When a Zn atom (bonded to 4 O; 2.42 Å from the defect) at an O vacancy holding two H (charge +2; as one H on metal and a hydroxyl; the missing O was bonded to 1 Ga and 3 Zn; nearest metals Zn at 1.8 Å, Zn at 1.9 Å, Zn at 2.7 Å, Ga at 3.1 Å and In at 3.4 Å) in InGaZnO$_4$ in the amorphous phase is calculated with HSE06 on r²SCAN geometries (remark: such values missed their lab check; a learned potential made the glass), the quadrupole coupling C_Q of ⁶⁷Zn is 14.5 MHz.
We ran LAK on r²SCAN geometries on a Zn atom (bonded to 4 O; 2.77 Å from the defect) at an O vacancy holding one H (charge +1; as H on metal; the missing O was bonded to 2 In and 2 Zn; nearest metals In at 1.9 Å, Zn at 2.5 Å, In at 2.6 Å, Zn at 3.0 Å and Zn at 3.4 Å) in amorphous indium gallium zinc oxide with an atomic ratio of In:Ga:Zn = 1:1:2 (remark: such values missed their lab check; a learned potential made the glass) and found that its quadrupole coupling C_Q of ⁶⁷Zn is -32.5 MHz.
We ran r2SCAN on a Zn atom (bonded to 4 O; 3.22 Å from the defect) at an O vacancy (charge +2; the missing O was bonded to 4 Zn; nearest metals Zn at 1.9 Å, Zn at 2.0 Å, Zn at 2.1 Å, Zn at 2.5 Å and Zn at 2.9 Å) in amorphous In-Zn-O with In:Zn = 1:5 (remark: such values missed their lab check; a learned potential made the glass) and found that its quadrupole coupling C_Q of ⁶⁷Zn is -16.4 MHz and its field-gradient asymmetry η is 0.55.
We ran r2SCAN on a Zn atom (bonded to 4 O at 1.87 to 2.09 Å) in amorphous In-Zn oxide (In:Zn = 1:1) (defect-free, quenched sample 3) (remark: such values missed their lab check; a learned potential made the glass) and found that its quadrupole coupling C_Q of ⁶⁷Zn is -25.3 MHz and its field-gradient asymmetry η is 0.65.
When a Zn atom (bonded to 5 O at 2.04 to 2.22 Å) in amorphous indium gallium zinc oxide with an atomic ratio of In:Ga:Zn = 3:1:2 (pristine structure from quench run 6) is calculated with r²SCAN with semicore states (remark: such values missed their lab check; a learned potential made the glass), the quadrupole coupling C_Q of ⁶⁷Zn is -7.4 MHz.
When a Zn atom (bonded to 3 O; to 4 O without the defect; 2.01 Å from the defect) at an O vacancy (charge 0; the missing O was bonded to 1 Ga and 3 Zn; nearest metals Zn at 1.4 Å, Zn at 1.6 Å, Zn at 2.0 Å, Ga at 2.5 Å and Zn at 2.9 Å) in amorphous indium gallium zinc oxide with an atomic ratio of In:Ga:Zn = 1:3:6 is calculated with HSE06 on r²SCAN geometries (remark: such values missed their lab check; a learned potential made the glass), the quadrupole coupling C_Q of ⁶⁷Zn is -11.0 MHz.
We ran LAK on r²SCAN geometries on a Zn atom (bonded to 4 O at 1.88 to 2.04 Å) in amorphous indium gallium zinc oxide with an atomic ratio of In:Ga:Zn = 1:1:4 (pristine structure from quench run 4) (remark: such values missed their lab check; a learned potential made the glass) and found that its quadrupole coupling C_Q of ⁶⁷Zn is 24.6 MHz.
We ran r2SCAN on a Zn atom (bonded to 5 O; 3.35 Å from the defect) at an O vacancy (charge +2; the missing O was bonded to 2 In and 2 Zn; nearest metals In at 2.0 Å, Zn at 2.3 Å, Zn at 2.3 Å, In at 3.0 Å and Zn at 3.4 Å) in amorphous indium gallium zinc oxide with an atomic ratio of In:Ga:Zn = 3:1:1 (remark: such values missed their lab check; a learned potential made the glass; includes a lasting rearrangement of the glass) and found that its quadrupole coupling C_Q of ⁶⁷Zn is -14.6 MHz and its field-gradient asymmetry η is 0.59.